DFT results

Q: What does rSCAN give for the (110) surface plane of c-boron nitride (d$_{slab}$ = 5.1 Å)?
A: The IP is 6.81 eV.

Task: estimate the LAK result for the (11$\bar{2}$0) surface plane of MgHg$_{2}$S$_{3}$ (space group P3m1, #156) (d$_{slab}$ = 8.2 Å).
Answer: IP 6.20 eV